{"compound": "tetragonal CoNiSnSi", "space_group": "P4mm, No. 99", "system": "(110) face, d_slab = 4.5 Å", "method": "PBE", "E_surf [J m⁻²]": 0.81}